{"formula": "monoclinic (P21/c) Hf0.5Zr0.5O2 with Ge on 3.12% of the cation sites and uncompensated vacancies on 3.12% of the O sites", "case": "stress-free, one quasi-random Zr16Hf15GeO62 cell", "xc": "DFT (LDA)", "remark": "not checked against measurements", "⟨ε^S⟩, static relative permittivity": 18.7, "tr(ε_∞)/3": 5.33, "ε_min^S (static, smallest principal value)": 15.3, "intermediate principal component of the static permittivity tensor (clamped)": 19.2, "largest eigenvalue of the static dielectric tensor at fixed strain": 21.6}
{"formula": "orthorhombic Pca21 ZrO₂ in which La atoms clustered next to one another take 12.5% of the metal sites and 3.12% of the O atoms are removed to balance the charge", "case": "fully relaxed Zr₂₈La₄O₆₂ supercell", "xc": "r2SCAN+rVV10", "remark": "the polar phase is strongly distorted", "⟨ε^S⟩, static relative permittivity": 37.2, "ε_a at fixed strain (static, long axis)": 28.5, "ε_22(0), electronic plus ionic, at fixed strain": 30.1, "static dielectric constant along the polar c axis at fixed strain": 53.0}
{"formula": "Co-doped polar orthorhombic ZrO₂ (Pca2₁) with Co on 6.25% of cation sites and charge-compensating vacancies on 3.12% of O sites", "case": "0 GPa, Zr₃₀Co₂O₆₂ quasirandom supercell, single configuration", "xc": "DFT-PBEsol", "⟨ε^S⟩, static relative permittivity": 26.3, "ε_a at fixed strain (static, long axis)": 22.3, "ε_22(0), electronic plus ionic, at fixed strain": 27.7, "static dielectric constant along the polar c axis at fixed strain": 28.8}
{"formula": "perovskite SrTiO3 with 4 Ba for Sr in 8 formula units", "case": "one quasi-random cell, stress-free, space group Cc, pseudocubic axes a ≤ b ≤ c, single domain at 0 K and fixed strain", "xc": "DFT-PBEsol", "remark": "the same calculation in r2SCAN+rVV10 missed its lab check; functionals disagree over twofold along one direction; the cell is polar, so this may be a frozen ferroelectric's response; omits the quantum motion that keeps real SrTiO3 non-polar", "isotropic average of the static dielectric tensor": 116, "ε_s along a": 127, "static permittivity ε_b": 127, "c-axis static κ": 93.7}
{"formula": "Er-doped polar orthorhombic ZrO₂ (Pca2₁) with Er on 18.8% of cation sites and charge-compensating vacancies on 4.69% of O sites", "case": "0 GPa, Zr₂₆Er₆O₆₁ quasirandom supercell, single configuration", "xc": "DFT-PBEsol", "remark": "the polar phase is strongly distorted; a more distorted form of the stress-free polar phase is lower; linear only in small fields", "⟨ε^S⟩, static relative permittivity": 30.6, "ε_a at fixed strain (static, long axis)": 23.7, "ε_22(0), electronic plus ionic, at fixed strain": 28.3, "static dielectric constant along the polar c axis at fixed strain": 39.6}
{"formula": "polar orthorhombic (Pca21) Hf0.5Zr0.5O2 with Al on 12.5% of the cation sites, Ti on 6.25% of the cation sites and compensating vacancies on 3.12% of the O sites", "case": "stress-free, one quasi-random Hf13Zr13Al4Ti2O62 cell", "xc": "DFT (r2SCAN)", "remark": "the polar phase is strongly distorted; a more distorted form of the stress-free polar phase is lower", "⟨ε^S⟩, static relative permittivity": 24.1, "ε_a at fixed strain (static, long axis)": 20.9, "ε_22(0), electronic plus ionic, at fixed strain": 24.5, "static dielectric constant along the polar c axis at fixed strain": 26.8}
{"formula": "rutile-phase TiO₂ containing 2 La in place of Ti and 1 vacant O site per 12 formula units", "case": "lowest-energy ordering found, stress-free lattice, symmetry P1, ideal rutile axes chosen so that a ≤ b, single domain, mechanically clamped response at 0 K", "xc": "DFT-PBEsol", "remark": "the same calculation in r2SCAN+rVV10 missed its lab check; the rutile cell is probably only metastable; the rutile cell is partly reconstructed; the rutile cell can't hold a distortion that may lower it; the cell is polar, so this may be a frozen ferroelectric's response; undoped rutile TiO2 comes out much too soft", "isotropic average of the static dielectric tensor": 50.9, "ε_s along a": 43.2, "static permittivity ε_b": 70.9, "c-axis static κ": 38.5}
{"formula": "polar o-ZrO₂ with 6.25% of the cations replaced by Te", "case": "0 GPa, Zr₃₀Te₂O₆₄ quasirandom supercell, single configuration", "xc": "DFT (LDA)", "⟨ε^S⟩, static relative permittivity": 25.6, "ε_a at fixed strain (static, long axis)": 23.1, "ε_22(0), electronic plus ionic, at fixed strain": 28.1, "static dielectric constant along the polar c axis at fixed strain": 25.6}
{"formula": "rutile-phase TiO₂ containing 2 Ga in place of Ti and 1 vacant O site per 8 formula units", "case": "lowest-energy ordering found, stress-free lattice, symmetry P1, ideal rutile axes chosen so that a ≤ b, single domain, mechanically clamped response at 0 K", "xc": "r2SCAN+rVV10 with PBEsol's Born charges and ε∞", "remark": "this method missed its lab check; a very soft mode makes the permittivity uncertain along one axis; functionals disagree on whether it's polar; the cell is polar, so this may be a frozen ferroelectric's response; undoped rutile TiO2 comes out much too soft", "isotropic average of the static dielectric tensor": 172, "ε_s along a": 224, "static permittivity ε_b": 238, "c-axis static κ": 54.6}
{"formula": "t-phase Hf₀.₅Zr₀.₅O₂ (P42/nmc) with 6.25% Ca (cation-site basis) and 3.12% compensating O vacancies (O-site basis)", "case": "lattice-matched to the polar phase's (111) plane under -2% biaxial strain, own minimum-energy orientation, cation disorder from a single Hf₁₅Zr₁₅Ca₂O₆₂ SQS", "xc": "r2SCAN+rVV10", "remark": "this method missed its lab check; the tetragonal cell is distorted, and is tetragonal only on average", "⟨ε^S⟩, static relative permittivity": 23.7, "zero-frequency out-of-plane permittivity, strain-clamped, with the fourfold axis roughly 55° from the film normal": 26.4, "ε_min^S (static, smallest principal value)": 21.4, "intermediate principal component of the static permittivity tensor (clamped)": 23.0, "largest eigenvalue of the static dielectric tensor at fixed strain": 26.6}
{"formula": "Bi-doped polar orthorhombic HfO₂ (Pca2₁) with Bi on 6.25% of cation sites and charge-compensating vacancies on 1.56% of O sites", "case": "0 GPa, Hf₃₀Bi₂O₆₃ quasirandom supercell, single configuration", "xc": "DFT (r2SCAN)", "⟨ε^S⟩, static relative permittivity": 22.8, "ε_a at fixed strain (static, long axis)": 20.3, "ε_22(0), electronic plus ionic, at fixed strain": 24.0, "static dielectric constant along the polar c axis at fixed strain": 24.0}
{"formula": "monoclinic (P21/c) HfO₂ where V occupies 6.25% of the cation sites and N occupies 3.12% of the anion sites", "case": "0 GPa, Hf₃₀V₂O₆₂N₂ quasirandom supercell, single configuration", "xc": "DFT (LDA)", "⟨ε^S⟩, static relative permittivity": 18.5, "ε_min^S (static, smallest principal value)": 15.5, "intermediate principal component of the static permittivity tensor (clamped)": 19.8, "largest eigenvalue of the static dielectric tensor at fixed strain": 20.2}
{"formula": "tetragonal (P42/nmc) ZrO2 with La on 6.25% of the cation sites, Ga on 6.25% of the cation sites and compensating vacancies on 3.12% of the O sites", "case": "stress-free, one quasi-random Zr28La2Ga2O62 cell", "xc": "DFT (r2SCAN)", "remark": "the same calculation in r2SCAN+rVV10 missed its lab check; the tetragonal cell is distorted, and is tetragonal only on average", "⟨ε^S⟩, static relative permittivity": 31.3, "ε_min^S (static, smallest principal value)": 26.8, "intermediate principal component of the static permittivity tensor (clamped)": 30.2, "largest eigenvalue of the static dielectric tensor at fixed strain": 36.9}
{"formula": "tetragonal (P42/nmc) ZrO₂ co-doped with 6.25 at.% La and 6.25 at.% Ta (cation basis)", "case": "0 GPa, Zr₂₈La₂Ta₂O₆₄ quasirandom supercell, single configuration", "xc": "DFT (LDA)", "remark": "the same calculation in r2SCAN+rVV10 missed its lab check", "⟨ε^S⟩, static relative permittivity": 45.2, "ε_min^S (static, smallest principal value)": 25.1, "intermediate principal component of the static permittivity tensor (clamped)": 44.3, "largest eigenvalue of the static dielectric tensor at fixed strain": 66.0}
{"formula": "Sc- and Ta-codoped o-Hf₀.₅Zr₀.₅O₂ (Pca2₁), Sc at 3.12% and Ta at 3.12% of the cation sublattice", "case": "0 GPa, Hf₁₅Zr₁₅ScTaO₆₄ quasirandom supercell, single configuration", "xc": "DFT (r2SCAN)", "⟨ε^S⟩, static relative permittivity": 23.9, "ε_a at fixed strain (static, long axis)": 20.8, "ε_22(0), electronic plus ionic, at fixed strain": 26.0, "static dielectric constant along the polar c axis at fixed strain": 24.9}
{"formula": "Zr-substituted perovskite BaTiO₃ (5 Zr on Ti sites per 8 formula units)", "case": "one quasi-random cell, stress-free, space group Pm, pseudocubic axes a ≤ b ≤ c, single domain at 0 K and fixed strain", "xc": "DFT (LDA)", "remark": "the same calculation in r2SCAN+rVV10 missed its lab check; functionals give different space groups; the cell is polar, so this may be a frozen ferroelectric's response", "isotropic average of the static dielectric tensor": 68.4, "ε_s along a": 83.1, "static permittivity ε_b": 61.3, "c-axis static κ": 60.8}